Calculated properties

r²SCAN run on Rb2IrH7 in C2/c, 193Ir Mössbauer spectrum finished: Ir IS vs. Ir metal = 0.88 mm/s
r²SCAN+rVV10 shifted to the HSE06 gap run on ZnGa2Te2Se2 in C2 finished: calculated E_onset − Eg = 0.49 eV, direct optical absorption onset E_onset at 10 μm⁻¹ = 2.74 eV, α at 589 nm (direct transitions only) = 0.71 per μm, maximum theoretical PV efficiency for a 0.5-micrometer-thick absorber (direct absorption only) = 16.6 %
r²SCAN run on F-samarium pyrosilicate finished: Pugh's ratio B/G = 2.17, compressional wave velocity = 5.32 km s⁻¹, shear-wave speed cs = 2.84 km s⁻¹, Debye velocity = 3.17 km s⁻¹, ΘD = 397 K, κ_min = 1.1 W/(m K)
r²SCAN run on SrCuMnSe3 in P21/m finished: saturation magnetic polarisation Js = 0.34 T, spin polarization ratio at the Fermi level = 84 %
r²SCAN run on HoAu4 in I4/m finished: interband contribution to ε2 at 0.5 eV = 12, interband contribution to ε2 at 0.75 eV = 18, interband contribution to ε2 at 1 eV = 27, interband contribution to ε2 at 1.25 eV = 36, interband contribution to ε2 at 1.5 eV = 30, interband contribution to ε2 at 2 eV = 19
r²SCAN+rVV10 run on Ca3Au2Bi3 in Cmcm finished: L* value = 77, a* value = -2, b* = 1, CIELAB chroma C* = 2
r²SCAN run on LaCu9Al4 in I4/mcm finished: electronic DOS at the Fermi energy = 0.44 per eV per atom
r²SCAN+U run on Mn2Cr(PO4)3 in C2/c finished: average Bader charge of Mn = 1.96 e, average Bader charge of Cr = 2.00 e, average Bader charge of P = 3.90 e, average Bader charge of O = -1.47 e
r²SCAN+U run on potassium copper phosphate in Pbca finished: n(K 3p) per atom summed over filled states = 6.0, potassium 3p band centre (filled states only, valence band top at zero) = -11.29 eV, n(Cu 3d) per atom summed over filled states = 9.2, copper 3d band centre (filled states only, valence band top at zero) = -3.34 eV, n(P 3p) per atom summed over filled states = 1.1, phosphorus 3p band centre (filled states only, valence band top at zero) = -5.00 eV
r²SCAN+rVV10 run on Ba2SnAs2 in P21/c finished: V/N = 33 Å³ per atom
r²SCAN run on Sc2Co in C2/m finished: electronic DOS at the Fermi energy = 0.60 per eV per atom
r²SCAN run on Nb2WCr in P4/mmm finished: unscreened free-electron (Drude) plasma energy = 6.23 eV, unscreened plasma energy (minimum over polarisation directions) = 4.95 eV, lowest volume plasmon energy Ep = 22.41 eV, fraction of incident sunlight absorbed by an opaque specimen = 35 %, light transmittance τv of a 10 nm layer = 16 %, spectral width of the hyperbolic regime = 0.00 eV
r²SCAN run on copper chromate in C2/c finished: elastic constant C46 = -1.1 GPa
r²SCAN run on Mn5Co6Ru in Cmmm finished: V/N = 12 Å³ per atom
r²SCAN run on YAg(SO4)2 in P21/m finished: shortest S–O bond length = 1.45 Å, shortest Y–O bond length = 2.26 Å, shortest Ag–O bond length = 2.29 Å
r²SCAN run on La2AgZn4Al3 in P-4m2 finished: n(La 5d) per atom summed over filled states = 2.5, occupied La 5d band center relative to the Fermi level = -1.94 eV, n(La 4f) per atom summed over filled states = 0.1, occupied La 4f band center relative to the Fermi level = -1.47 eV, n(Ag 4d) per atom summed over filled states = 9.8, occupied Ag 4d band center relative to the Fermi level = -4.99 eV